First-principles data

Compound	Space group	System	Method	Remark	Result
trigonal MoTiS2Se2	P3m1, #156	point defect S_Se⁰ (next to 3 Ti), 24-atom cell	LDA	doubtful	density of states within about 0.4 eV of the Fermi level 0.265 states/eV per atom
W2C	P-31m	-	SCAN	-	density of states within about 0.4 eV of the Fermi level 0.524 states/eV per atom
orthorhombic Zn2Th3La	Fmm2, #42	point defect Va_La⁰, 24-atom cell	PBEsol	-	density of states within about 0.4 eV of the Fermi level 1.220 states/eV per atom
hexagonal WNbSe2Te2	P-6m2, #187	point defect Va_Se⁰, 24-atom cell	rVV10	doubtful: the average over energy may be far from the value at the Fermi level itself, and can even change the other way	density of states within about 0.4 eV of the Fermi level 0.640 states/eV per atom
Sc6GaTe2	P-62m	neutral Te vacancy, 27-atom cell	r2SCAN	-	density of states within about 0.4 eV of the Fermi level 1.042 states/eV per atom
rhombohedral ordered AlP0.5As0.5	R-3m, #166	point defect Al_P⁰, 52-atom cell	r2SCAN	-	density of states within about 0.4 eV of the Fermi level 0.262 states/eV per atom
tetragonal Nb4PbCaBa2O12	I4/mmm, #139	-	PBEsol	-	density of states within about 0.4 eV of the Fermi level 0.265 states/eV per atom; shear modulus (Hill average) 71.50 GPa; Young's modulus (Hill average) 190.5 GPa; highest zone-centre vibration of the computed cell 710.5 cm⁻¹; Poisson's ratio (Hill average) 0.332; longitudinal speed of sound in a polycrystal 6.460 km/s
hexagonal ordered Hf0.5Zr0.5N	P-6m2, #187	point defect Hf_Zr⁰, 36-atom cell	PBEsol	-	density of states within about 0.4 eV of the Fermi level 0.247 states/eV per atom
MgAl2	P-3m1	neutral Mg vacancy, 24-atom cell	PBEsol	-	density of states within about 0.4 eV of the Fermi level 0.431 states/eV per atom
hexagonal Nb3S4	P6_3/m, #176	-	PBEsol	-	density of states within about 0.4 eV of the Fermi level 0.404 states/eV per atom
rhombohedral CuGaS2 (copper thiogallate)	R-3m, #166	point defect O_i⁰, 28-atom cell	PBEsol	-	density of states within about 0.4 eV of the Fermi level 0.211 states/eV per atom
Si2GeSn	P3m1	-	WC	-	density of states within about 0.4 eV of the Fermi level 0.099 states/eV per atom
Mo3ReS4Te4	Pm	-	r2SCAN+rVV10	-	density of states within about 0.4 eV of the Fermi level 0.238 states/eV per atom
Hf2SSeTe2	P3m1	Cl substituting for S, 1 in 4	optB88-vdW	-	density of states within about 0.4 eV of the Fermi level 0.425 states/eV per atom
trigonal Sn2SiGe3	P3m1, #156	-	PBEsol	-	density of states within about 0.4 eV of the Fermi level 0.090 states/eV per atom
trigonal SnGe6Pb	P3m1, #156	point defect In_Ge (site 4 of 6), 1 in 24	PW91	-	density of states within about 0.4 eV of the Fermi level 0.126 states/eV per atom
monoclinic PdPt3GeSi3	Pm, #6	point defect Al_Si (next to 1 Pd, 5 Pt and 2 Si), 1 in 12	PBE	-	density of states within about 0.4 eV of the Fermi level 0.245 states/eV per atom
trigonal Mn3SeTe2	P-3m1, #164	point defect Va_Mn⁰ (next to 3 Se and 3 Te), 24-atom cell	PBEsol	-	density of states within about 0.4 eV of the Fermi level 0.642 states/eV per atom; spin polarisation near the Fermi level -22.78 %; net spin moment of the cell 47.07 μB; largest spin moment on one atom 3.956 μB
trigonal NbTa2C3	P-3m1, #164	-	revTPSS	-	density of states within about 0.4 eV of the Fermi level 0.315 states/eV per atom
Ag5CuSn2	Pmm2	-	r2SCAN	-	density of states within about 0.4 eV of the Fermi level 0.249 states/eV per atom
rhombohedral CrTiC2	R-3m, #166	point defect Fe_Cr, 1 in 7	r2SCAN	-	density of states within about 0.4 eV of the Fermi level 0.435 states/eV per atom; spin polarisation near the Fermi level 43.46 %; net spin moment of the cell 13.19 μB; largest spin moment on one atom 2.372 μB
monoclinic TiHf2Se6	C2/m, #12	-	LDA	-	density of states within about 0.4 eV of the Fermi level 0.232 states/eV per atom
trigonal Ga2NP	P3m1, #156	-	PW91	-	density of states within about 0.4 eV of the Fermi level 0.066 states/eV per atom
tetragonal HfN (hafnium(III) nitride)	I4/mmm, #139	point defect Va_Hf⁰, under -1% of biaxial strain in the (001) plane, 32-atom cell	PBEsol	-	density of states within about 0.4 eV of the Fermi level 0.280 states/eV per atom